At the r²SCAN+U level, BaCuF7In [C2/c] shows a Bader partial charge averaged over Ba sites of 1.77 e, a Bader partial charge averaged over Cu sites of 1.42 e, a Bader partial charge averaged over In sites of 2.19 e and a Bader partial charge averaged over F sites of -0.77 e.
According to r2SCAN, Mg3MoH6 [R-3] has a hole effective mass in the ab plane of 16 m_e and a c-axis hole effective mass of 0.32 m_e.
According to r2SCAN, Ag2AlMgZn [P3m1] has a ρλ along the worst axis of 12.8 ×10⁻¹⁶ Ω m².
At the r2SCAN level, NbTa5 [Cmmm] shows a N(EF) of 1.27 per eV per atom.
At the HSE06 level, F7HIRb [P-1] shows a calculated band gap Eg of 6.5 eV.
According to r2SCAN, NaLi3SiO4 [I41/a] has an E_hull of 0.0 meV per atom, an E_coh of 4.94 eV per atom and a volumetric mass density of 2.49 g/cc.
According to r2SCAN, Ba2Mg4Sr3 [P-3m1] has a 5d-projected local density of states at the Fermi level per eV per barium atom of 1.27 and a 4d-projected local density of states at the Fermi level per eV per strontium atom of 0.97.
At the r²SCAN+U+rVV10 level, Fr2MnCl4 [I4/mmm] shows an E_hull of 2 meV per atom, a volumetric mass density of 4.71 g/cc and a formation enthalpy with spin-orbit coupling of -2.027 eV per atom.
At the r2SCAN level, Co4FeGa [C2/m] shows a free-carrier plasma frequency of 5.87 eV, a square root of the mean-square Fermi velocity of 4.67 ×10⁵ m/s, a product of electrical resistivity ρ and carrier mean free path λ of 9.95 ×10⁻¹⁶ Ω m², a smallest intraband plasma frequency of 5.69 eV, a Drude plasma energy (maximum over directions) of 6.01 eV and a resistivity × MFP along the best axis of 8.45 ×10⁻¹⁶ Ω m².
According to r²SCAN shifted to the HSE06 gap, AuLiSe [Fddd] has an index of refraction along a at a wavelength of 589 nm of 2.79, a refractive index along the b axis at 589 nm of 2.76 and a c-axis refractive index at 589 nm of 2.74.
According to r2SCAN, In4LaRh2 [Pnma] has an enthalpy of formation of -0.6 eV per atom.
At the r2SCAN level, BaMg3Ag [P21/m] shows a free-carrier plasma frequency of 3.55 eV, a square root of the mean-square Fermi velocity of 5.29 ×10⁵ m/s, a product of electrical resistivity ρ and carrier mean free path λ of 22.3 ×10⁻¹⁶ Ω m², a smallest intraband plasma frequency of 3.47 eV, a Drude plasma energy (maximum over directions) of 3.64 eV and a resistivity × MFP along the best axis of 21.6 ×10⁻¹⁶ Ω m².
According to r²SCAN+rVV10, BaDy2Te4 [Pnma] has a zz component of the Ba electric-field-gradient tensor in its principal axis system of 1.17 ×10²¹ V/m², a (Vxx − Vyy)/Vzz at the Ba site of 0.52, an absolute value of eQV_zz/h at the barium nucleus of 6.67 MHz and a highest-frequency Ba NQR line of 3.48 MHz.
According to r²SCAN + SOC, KPCl6 [F-43m] has a depth of the split-off band below the valence-band maximum of 0.071 eV, a spin splitting ΔEVB of 0.00 meV and a CB spin splitting of 0.00 meV.
According to r²SCAN+rVV10, C6H6N2O [P21/c] has a calculated band gap Eg of 3.4 eV.
According to r²SCAN shifted to the HSE06 gap, LiO6Pr2Ru [P2_1/c] has a refractive index extrapolated to infinite wavelength of 2.30, a clamped-ion dielectric permittivity ε(∞) of 5.27, a n(589 nm) of 2.43, a long-wavelength Δn of 0.058, an optical anisotropy Δn (589 nm) of 0.089 and a photon energy at which the direct absorption coefficient reaches 1 μm⁻¹ of 2.83 eV.
At the HSE06 level, C22H14Br2N2 [Pnc2] shows a calculated direct band gap of 4.24 eV and a calculated Eg^SOC of 4.12 eV.
At the r2SCAN level, Ga3RhSc2 [Fmmm] shows a calculated band gap Eg of 0.0 eV.
At the r²SCAN+rVV10 level, BOS [Pm] shows a first-neighbor distance r(B–O) of 1.37 Å and a first-neighbor distance r(B–S) of 1.84 Å.
At the r2SCAN level, CaGeRh2 [P6_3/mmc] shows a n(Rh 4d) per atom summed over filled states of 8.5, an occupied Rh 4d band centre relative to EF of -2.30 eV, a n(Ge 4s) per atom summed over filled states of 1.4, an occupied Ge 4s band centre relative to EF of -9.33 eV, a n(Ge 4p) per atom summed over filled states of 2.8 and an occupied Ge 4p band centre relative to EF of -3.83 eV.
According to r2SCAN, Ag3SrY2 [P4/mmm] has an unscreened Drude plasma energy of 4.61 eV, a smallest eigenvalue of the unscreened plasma frequency tensor of 3.58 eV, an energy of the lowest-lying plasmon of 11.07 eV, a LSPR quality factor −ε′/ε″ (λ = 633 nm) of 0.64, an opaque-surface solar absorptance α_sol of 39 % and a daylight transmittance of a 10 nm film of 54 %.
At the r2SCAN level, NiZn8 [I4/mmm] shows a n(Ni 3d) per atom summed over filled states of 9.1, an occupied Ni 3d band centre relative to EF of -1.97 eV, a n(Zn 3d) per atom summed over filled states of 10 and an occupied Zn 3d band centre relative to EF of -8.11 eV.
According to r2SCAN, Ni2HfSb [P63/mmc] has a N(EF) of 0.66 per eV per atom.
According to r²SCAN+rVV10, InLaTe2 [Amm2] has a n(Te 5s) per atom summed over filled states of 1.7, an occupied Te 5s band center relative to the valence band maximum of -11.51 eV, a n(Te 5p) per atom summed over filled states of 4.4 and an occupied Te 5p band center relative to the valence band maximum of -3.05 eV.